* non-crystalline In-Zn oxide of metal composition In:Zn = 2:1, In atom (with a share of the trapped electrons; neighbours O at 2.10, 2.12 and 2.21 Å; nearest metal In at 2.85 Å; 2.49 Å from the defect) at interstitial H (charge -1; as a hydroxyl; nearest metals Zn at 2.4 Å, In at 2.5 Å, Zn at 2.6 Å, In at 2.8 Å and In at 3.1 Å): r²SCAN (remark: not checked against measurements; a learned potential made the glass; metals trap two of the electrons, and in HSE06 such forms are almost never as stable as charge +1; includes a lasting rearrangement of the glass; without the cell's charged background, about 0.2 eV higher per unit of positive charge; with the core hole its sign may differ) In 1s binding energy shift without final-state effects, relative to the In average in the defect-free film 0.56 eV, initial-state ΔBE(In 1s) vs. the same atom without the defect 0.50 eV
* non-crystalline In-Zn oxide of metal composition In:Zn = 5:1, In atom (bonded to 4 O; 2.79 Å from the defect) at interstitial H (charge -1; as a hydroxyl; nearest metals In at 2.4 Å, In at 2.7 Å, In at 2.8 Å, In at 2.8 Å and Zn at 3.2 Å): r²SCAN (remark: not checked against measurements; a learned potential made the glass; it may ionize in a larger cell; metals trap two of the electrons, and in HSE06 such forms are almost never as stable as charge +1; includes a lasting rearrangement of the glass; without the cell's charged background, about 0.2 eV higher per unit of positive charge; with the core hole its sign may differ) In 1s binding energy shift without final-state effects, relative to the In average in the defect-free film 0.59 eV, initial-state ΔBE(In 1s) vs. the same atom without the defect 0.34 eV
* non-crystalline In-Ga oxide of metal composition In:Ga = 3:1, In atom (bonded to 5 O; 2.75 Å from the defect) at interstitial H (charge +1; as a hydroxyl; nearest metals Ga at 2.4 Å, In at 2.6 Å, In at 2.7 Å, In at 2.8 Å and In at 3.1 Å): r²SCAN (remark: not checked against measurements; a learned potential made the glass; without the cell's charged background, about 0.2 eV higher per unit of positive charge; with the core hole its sign may differ) In 1s binding energy shift without final-state effects, relative to the In average in the defect-free film -0.24 eV, initial-state ΔBE(In 1s) vs. the same atom without the defect 0.15 eV
* amorphous multicomponent oxide with In, Ga and Zn cations in a mole ratio of 2:3:1, In atom (bonded to 5 O; 3.37 Å from the defect) at an O vacancy holding two H (charge 0; as two H on metals; the missing O was bonded to 2 In and 2 Ga; nearest metals Ga at 2.2 Å, In at 2.3 Å, In at 2.4 Å, Ga at 2.5 Å and In at 3.4 Å): r²SCAN (remark: not checked against measurements; a learned potential made the glass; with the core hole its sign may differ) In 1s binding energy shift without final-state effects, relative to the In average in the defect-free film 0.21 eV, initial-state ΔBE(In 1s) vs. the same atom without the defect 0.02 eV